First-principles data

We ran DFT (r2SCAN) on a neutral Si interstitial in Ti3SiO8 (Pm) (24-atom cell, from the pure elements) and found that its defect formation enthalpy ΔH_f is 2.73 eV.
When the Ti3Au4Al (100) surface (I4/mmm) (6.6 Å thick layer) is calculated with DFT-PBEsol, the vacuum work function is 4.26 eV.